compound, symmetry, system, method, remark, result
"SiO₂(101) (α-cristobalite, 4.9 single silanols/nm²)", -, "reaction O-BH2* + NH3 → O-BH(NH2)* + H2 (co-reactant's ligand exchange; following O-H* + BH3 → O-BH2* + H2; the grafted B is bonded to one O of the surface), 1.63 nm² supercell", RPBE//r2SCAN+rVV10, r2SCAN+rVV10 missed its lab check on barriers, activation barrier (from the adsorbed state) 1.16 eV; transition-state energy (relative to the separated reactants) 0.27 eV; reverse barrier (from the adsorbed products) 1.35 eV
TiAl₃, I4/mmm, chromium atom occupying a titanium lattice site, PBEsol on r2SCAN geometries, -, magnetic moment of Cr 0 μB
diamond cubic Si, -, "carbon–platinum defect pair (Cᵢ–Pt_{Si}), net magnetization 1 μB (q = +1), 0 μB (q = 0), metastable geometry for q = 0", HSE06, the same atoms are lower as another defect; a lower electronic state was found; such values missed their lab check, "relaxation energy (charge +1, from the geometry of charge 0) 0.09 eV; Huang Rhys factor (charge +1, from the geometry of charge 0) 3.6; effective phonon energy (charge +1, along the +1/0 configuration coordinate) 25 meV; relaxation energy (charge 0, from the geometry of charge +1) 0.09 eV; Huang Rhys factor (charge 0, from the geometry of charge +1) 3.4; effective phonon energy (charge 0, along the +1/0 configuration coordinate) 26 meV"
zinc-blende ZnS, -, "manganese at an interstitial site, in the lowest-energy configuration along its migration path", r2SCAN, not checked against measurements, "relaxation volume (charge +2, Fermi level at the valence band top) 24.7 Å³; relaxation volume (charge +2, Fermi level at the conduction band bottom) 43.4 Å³"
"Pca2₁ ZrO₂ with 6.25% Er on cation sites, compensated by vacancies on 1.56% of O sites", -, "biaxially strained (0%) (001) film, single Zr₃₀Er₂O₆₃ SQS, coherent polarization reversal through the tetragonal structure", r2SCAN+rVV10, not checked against measurements, "switching barrier 31.6 meV per formula unit; energy of the reversed state relative to the start, with the dopants left in place 12.6 meV per formula unit; spontaneous polarization (half the charge switched along c) 48.3 μC/cm²"
"O_i near the SiO₂/Al₀.₂₅Ga₀.₇₅N interface, both polar faces of Al₀.₂₅Ga₀.₇₅N", -, "5.1 Å into the Al0.25Ga0.75N from interface 2, the N face, (000-1), of Al0.25Ga0.75N against SiO2, bonded to 2 Al + 2 Ga at charge +2, bonded to 3 Al at charge -2", HSE06, one site in one model; a metastable level; not converged with the cell's size; this method missed its lab check; includes rebonding, vertical level above valence band of Al0.25Ga0.75N (charge -1 to -2) 4.21 eV; relaxation energy after the vertical transition (charge -1 to -2) 2.10 eV; vertical level above valence band of Al0.25Ga0.75N (charge -2 to -1) 0.89 eV; relaxation energy after the vertical transition (charge -2 to -1) 1.23 eV; mass-weighted displacement ΔQ between the charge states (-1/-2) 7.8 amu^½ Å
monoclinic HfO₂, P2₁/c, "copper–strontium defect pair (Cuᵢ–Sr_{Hf}), charge 0, spin 1/2, about C1 symmetry, nucleus: O with 1 Cu at 1.90 Å, 2 Hf at 2.11 to 2.12 Å and 1 Sr at 2.42 Å, 1.9 Å from the atom with the most spin", DD-PBE0 on HSE06 geometries, -, isotropic ¹⁷O hyperfine coupling a -28.9 MHz; axial ¹⁷O hyperfine coupling b (A∥ = a + 2b) -16.8 MHz; quadrupole coupling eQVzz/h of ¹⁷O 4.70 MHz; net spin on the atom (in its Voronoi cell) 0.094 electrons
adsorbed CH₃OH → adsorbed CH₂OH + adsorbed H on Ru(101̄5) bearing 1.2 adsorbed chd per nm², -, "1.69 nm² cell, chd: 1,3-cyclohexadiene", rev-vdW-DF2, this method missed its lab check on clean surfaces' barriers, activation barrier from the adsorbed reactant 0.49 eV; reverse activation barrier from the separately adsorbed products 0.79 eV
t-phase ZrO₂ (space group P42/nmc) with 6.25 cation% Sr and 12.5 cation% Nb, -, "zero pressure, one Zr₂₆Nb₄Sr₂O₆₄ SQS", r2SCAN+rVV10, "the tetragonal cell is distorted, and is tetragonal only on average", mean Born effective charge of Nb 6.27 e; mean Born effective charge of Zr 5.43 e; mean Born effective charge of Sr 2.60 e; mean Born effective charge of O -2.68 e
hydroxylated (0001) surface of wurtzite ZnO with 5.6 bridging OH groups per nm², -, "N atom (bonded to 3 Si, and to Zn of the surface) of intact adsorbed trisilylamine, adsorbed at an areal density of 0.92/nm²", PBEsol ΔSCF on r2SCAN+rVV10 geometries, "not checked against measurements; the slab has an unscreened polarization field; at best metastable, as a reacted form is lower; a bond of the surface opens", core-level N 1s binding-energy shift (relative to N bonded to 3 Si in gaseous SiH3(NSi2H6)) -2.75 eV
zinc-blende GaP, F4̄3m, "gallium vacancy defect, total magnetization (μB): 1 for q = -2, 0 for q = -3", r2SCAN, this method missed its lab check, transition level above valence band (-2/-3) 0.91 eV; transition level below conduction band (-2/-3) 0.93 eV
amorphous In-Zn mixed oxide with a molar In-to-Zn ratio of 1:5, -, "Zn atom (bonded to 4 O; 3.97 Å from the defect) at an O vacancy (charge 0; the missing O was bonded to 4 Zn; nearest metals Zn at 1.6 Å, Zn at 1.8 Å, Zn at 1.8 Å, Zn at 2.2 Å and Zn at 2.7 Å)", LAK on r2SCAN geometries, such values missed their lab check; a learned potential made the glass; it may ionize in a larger cell, quadrupole coupling C_Q of ⁶⁷Zn -20.0 MHz
Mo, Im3̄m, "decohesion at a (100) layer of iron atoms substituting for molybdenum, Fe areal density 2.52 nm⁻², i.e. 1 per 4 in-plane primitive cells, uncharged cell, interlayer spacing 1.58 Å at the cut", r2SCAN+rVV10 on r2SCAN geometries, the same calculation in r2SCAN missed its lab check; not fully relaxed; r2SCAN probably overstates the clean faces' magnetism, "change in the relaxed work of separation per Fe atom (its segregation energy from the crystal to the new surface, negative if it embrittles) -0.97 eV; relative change in the relaxed work of separation (from the pure crystal's) -5.2 %"
wurtzite AlN, P6₃mc, "hafnium–boron defect pair (Hf_{Al}–B_{Al}), q = +1", r2SCAN, -, Bader charge of N (one atom 1.0 Å from the defect's centre) -2.12 e; Bader charge of N (one atom 2.2 Å from the defect's centre) -2.32 e; Bader charge of N (one atom 2.3 Å from the defect's centre) -2.32 e; Bader charge of N (mean over 2 atoms 2.6 Å from the defect's centre) -2.18 e; Bader charge of Al (one atom 2.6 Å from the defect's centre) 2.39 e; Bader charge of N (one atom 3.0 Å from the defect's centre) -2.32 e
"Ni(PF₃)₄* → Ni(PF₃)₃* + PF₃* over NiSi(111) terminated by Ni and Si, PF₃ precoverage 1.9 nm⁻²", -, surface cell area 1.54 nm², harmonic transition-state theory on RPBE//rev-vdW-DF2, "may be too fast, as any rise to the separated fragments isn't counted; the reactant is unbound in this method, so this means little", log10 of the forward rate constant in s⁻¹ (200 °C) -10.0; log10 of the forward rate constant in s⁻¹ (300 °C) -6.3; log10 of the forward rate constant in s⁻¹ (400 °C) -3.6
In₂O₃ in the amorphous phase, -, "O atom (bonded to 3 In; 3.35 Å from the defect) at interstitial H (charge -1; as H on metal; nearest metals In at 1.8 Å, In at 2.0 Å, In at 3.1 Å, In at 3.2 Å and In at 3.2 Å)", r2SCAN, such values missed their lab check; a learned potential made the glass; usually not the lowest form at this charge, quadrupole coupling C_Q of ¹⁷O 5.73 MHz; field-gradient asymmetry η 0.74